Computed values

β-Si3N4(10-10) with 4.5 × 10¹⁴ NH2/cm² and 4.5 × 10¹⁴ NH/cm², etch step (*N)3Si(NH2) + HF(g) + NH3(g) → (*N)2SiF(NH2) + *NH + NH3(g) (HF breaking the Si-N back bond, with NH3 as the proton's relay), periodic slab with a lateral area of 1.32 nm² | HSE06-D3(BJ)//r²SCAN+rVV10 | calculated energy gap Eg of the thin slab with its surface states prior to the reaction: 4.67 eV | position of the slab's highest filled level prior to reaction, with the vacuum level set to zero: -5.52 eV | lowest unoccupied orbital energy of the initial slab on the absolute vacuum scale: -0.85 eV | calculated E_LUMO − E_HOMO of the reacted thin slab (surface states counted, any gas product removed): 4.84 eV | slab HOMO energy vs. vacuum after reaction, with any gas-phase product removed: -5.66 eV | lowest unoccupied energy level of the slab relative to vacuum after the reaction step and removal of any gaseous product: -0.82 eV
bare α-quartz SiO2(0001), closed by siloxane bridges, reaction NH3 → NH2* + H* (dissociative adsorption), 1.44 nm² cell | HSE06-D3(BJ)//r²SCAN+rVV10 (remark: another bond may react more easily; may be largely strain; one edge is a state of the slab's back) | calculated band gap Eg of the thin slab with its surface states in the product-adsorbed configuration: 6.78 eV